Calculated properties

formula  method  remark  result
6H SiC(0001)B with a NbB2(0001) overlayer  r2SCAN+rVV10  this method failed a lab check: work of separation  ideal work of separation 5.57 J/m^2
I4/mmm Ca4Bi2O(001) on C2/c GdNbO4(110)  r2SCAN+rVV10  -  ideal work of separation 1.22 J/m^2; minimum atom–atom distance between film and substrate 2.27 Å; dipole potential step across the interface 2.27 eV